1. SnGeO4 (P21/c), (010) surface, 7.0 Å film: DFT-PBEsol electron affinity 6.3 eV
2. Al2PSb(11-20) surface (No. 160), d_slab = 12.4 Å: DFT-PBEsol VBM depth below vacuum 4.9 eV
3. PdNiSi (No. 189): DFT-PBEsol volume per atom 12 Å3/atom
4. Al2PAs (No. 115), Ti_Al center (next to 4 P), 1 in every 16 substituted: PW91 computed largest energy gap near the Fermi level 0.879 eV, computed gap between the highest occupied and lowest unoccupied levels 0.000 eV
5. MgZrInC (P-6m2), neutral Mg-on-In antisite (next to 6 In and 6 Zr), 32-atom cell, from the pure elements: DFT-r2SCAN formation enthalpy 1.1 eV
6. MgZn2O3 (No. 4), V_Zn× center (site 2 of 2), 24-atom host supercell, chemical potentials taken from the elemental phases: PBEsol+D3 (remark: doubtful: it includes the strain energy of another functional's geometry) formation enthalpy 5.9 eV
7. GaAlO3 (No. 161): DFT-PBEsol lattice parameter a 4.890 Å, c-axis lattice parameter 13.20 Å
8. GaAlNP(11-20) surface (No. 156), d_slab = 5.3 Å: DFT (LDA) computed energy gap 0.9 eV
9. niobium phosphide(11-20) surface (No. 187), d_slab = 6.6 Å: DFT-r2SCAN WF 4.0 eV
10. Ni2Cu3 (No. 139): DFT-PBEsol computed energy gap 0.0 eV
11. rocksalt zirconium nitride(001) surface, d_slab = 6.8 Å: DFT-PBE (remark: doubtful: it includes the strain energy of another functional's geometry) surface energy γ 1.3 J m⁻²
12. Ni2GeSi (P21/m), (010) surface, 6.8 Å film: DFT-PBE WF 4.6 eV
13. TiFeSb, thin film exposing the (110) face, roughly 8 Å in thickness, outermost Ti sites occupied by Zn: DFT (LDA) magnetization M 0.1 Bohr magnetons per atom
14. antimony, thin film exposing the (11-20) face, ~9 Å thick: DFT-PBE lattice parameter a 4.589 Å, cell parameter along the b axis 7.581 Å, average nearest-neighbour interatomic distance 2.899 Å, thickness excluding van der Waals radii 6.349 Å
15. InGaSe2 (No. 186): PBE+D3(BJ) (remark: without LO-TO splitting) ω_max(Γ) 270 cm^-1
16. rock-salt YAs (Fm-3m), neutral Li interstitial, 32-atom cell, Y-rich: DFT-PBEsol formation enthalpy 0.4 eV
17. chalcopyrite BeSnP2: DFT-PBE electron effective mass 0.33 m_0
18. Sn2ZnO3(100) surface (No. 12), d_slab = 13.3 Å: DFT (LDA) (remark: doubtful: it includes the strain energy of another functional's geometry) surface energy γ 0.6 J m⁻²
19. TaNb2(001) surface (No. 69), d_slab = 21.1 Å: DFT-PBEsol mean density of states in a window of roughly ±0.2 eV centred on E_F 1.389 states/eV per atom
20. Zr2Hf2C3N (I4/mmm): PET-OMAD-S (machine-learned potential) Voigt–Reuss–Hill shear modulus 161.2 GPa, isotropic Young's modulus in the Voigt–Reuss–Hill (VRH) scheme 391.3 GPa, highest Γ-point phonon frequency of the simulation cell 610.4 cm^-1, mixing energy relative to ZrHfN2 and ZrHfC2 in the P4/mmm structure -59.84 meV per atom
21. InAlS3 (No. 155), Sn_In center, 1 in every 6 substituted: DFT-HSE06 computed largest energy gap near the Fermi level 1.259 eV, computed gap between the highest occupied and lowest unoccupied levels 0.000 eV
22. MgCdZn2O4(010) surface (No. 38), d_slab = 8.0 Å: DFT-PBE surface energy γ 1.8 J m⁻²
23. Hf2MnCo(110) surface (No. 123), d_slab = 6.6 Å: LDA (VWN) (remark: doubtful: it includes the strain energy of another functional's geometry) surface energy γ 2.6 J m⁻²
24. titanium dioxide(010) surface (No. 62), d_slab = 5.7 Å: DFT-PBE electron affinity 4.4 eV [experiment: TiO2 (rutile, P42/mnm): electron affinity = 4 eV (single crystal, derived from Au barrier height, assuming effective mass 9 m0, Au Schottky barrier)]
25. Hf2CO(10-10) surface (No. 166), d_slab = 3.7 Å: DFT-PBE mean density of states in a window of roughly ±0.2 eV centred on E_F 0.627 states/eV per atom
26. SnGe5S3Se3, 2D sheet: DFT-PBEsol average nearest-neighbour interatomic distance 2.464 Å, thickness excluding van der Waals radii 2.745 Å, lattice parameter a 5.634 Å, cell parameter along the b axis 8.800 Å, average distance d_avg from Sn to the 3 nearest atoms 2.724 Å, average distance d_avg from Ge to the 3 nearest atoms 2.544 Å
27. In5AlAs6 (No. 1), In_As× center (site 5 of 6), 24-atom supercell: RPBE computed gap between the highest occupied and lowest unoccupied levels 0.000 eV
28. YLuO3 (P63/mmc), (11-20) surface, 3.6 Å film: DFT-PBEsol computed energy gap 3.1 eV
29. HZO(100) surface (No. 59), d_slab = 7.2 Å: HSE06@PBE computed energy gap 5.5 eV
30. tetragonal tungsten disilicide (No. 139), substitutional vanadium on the W site, biaxial ε_∥ = -2.4% on (001), doping level 1/9: DFT-PBE energy of substitution -0.6 eV
31. trigonal tellurium(0001) surface (No. 152), d_slab = 10.0 Å: MACE-MPA-0 (machine-learned potential) (remark: doubtful) surface energy γ 0.3 J m⁻²
32. WMo(110) surface (No. 67), d_slab = 6.4 Å: DFT (LDA) WF 4.7 eV